formula & symmetry & case & theory & result & measured \\
\hline
TiPt$_3$Si$_6$ & P3m1 & (11$\bar{2}$0) facet, 7.6 Å slab & MACE-MPA-0 (machine-learned potential) & γ$_{surf}$ 1.21 J/m^2 & - \\
barium monoxide & P6$_3$/mmc & (10$\bar{1}$0) facet, 7.8 Å slab & HSE & calculated minimum vertical band gap 2.749 eV & bulk BaO (NaCl type, Fm-3m): smallest direct gap = 3.98 eV (single crystal, 2 K, direct gap at X point) \\